| Formula | System | Functional | Smallest interatomic distance between non-bonded adsorbate H and surface Se atoms [Å] |
|---|---|---|---|
| SiH3(NMe2) adsorbed on a free monolayer of MoSe2 | coverage 0.66 per nm², intact | r2SCAN+rVV10 | 3.01 |